Calculated properties

Na2LaBiTeS3 (Pm, no. 6), uniaxial [001] strain of +0.5%
functional: r2SCAN
mean atomic volume: 27.0 Å³/atom

Zr2Ta2SiGe (Imma)
functional: HSE06
lowest q = 0 optical phonon frequency ν_opt (minus sign if imaginary): 64.07 1/cm

ZnGeN2 (R-3m, no. 166)
functional: WC
calculated E_g^dir: 1.031 eV
lab value: ZnGeN2 (Pna21): band gap 3.4 eV (photoluminescence)

SiGe (R-3m, no. 166), -0.75% equibiaxial strain in (0001)
functional: r2SCAN
strain energy: 1.773 meV/atom
half-trace of the in-plane stress tensor (compression negative): -1.606 GPa

WTi2TaC4 (R3m, no. 160)
functional: TM
calculated energy band gap: 0.00 eV

RbLiGeF6 (P312), +1.2% shear strain between [0001] and [1-100]
functional: HSE06+BSE
binding energy of the lowest zero-momentum exciton: 3.098 eV
lowest dipole-allowed exciton energy: 6.540 eV
BSE refractive index at 589 nm: 1.439

Sr2AuAg (P4/mmm)
functional: HSE06
remark: without LO-TO splitting
ω_max(Γ): 120 1/cm

Ti4Ni3PtGe4 (P-43m, no. 215)
functional: MS0
mean atomic volume: 15.4 Å³/atom

MgCdHgZnO4 (Cm, no. 8)
functional: PBEsol+D3(BJ)
mixing enthalpy with respect to Cm MgCd2ZnO4 and Cm MgHg2ZnO4: -1.229 meV/atom

InGa2NSb2 (Cm)
functional: PBEsol
lowest q = 0 optical phonon frequency ν_opt (minus sign if imaginary): 39.85 1/cm

Sc2WC2 (C2/c, no. 15)
functional: r2SCAN+SOC
ΔH_f: -0.62 eV/atom

V2CGe (P6_3/mmc, no. 194), +2.25% [1-100]/[11-20] shear strain
functional: HSE06
calculated energy band gap: 0.00 eV
lab value: unstrained V2CGe (MAX phase, P63/mmc): band gap 0 eV (a metal, no gap)